Calculated properties

## TaNb, (100)-cut slab, about 10 Å thick ({100} on the underlying cubic axes), with Hf for the outermost Nb
DFT-PBEsol results
remark: doubtful
density of states within about 0.2 eV of the Fermi energy: 0.957 states/eV per atom

## NiP2 (nickel diphosphide), (001)-cut slab, about 14 Å thick, with S for the outermost P
DFT-r2SCAN results
WF: 5.11 eV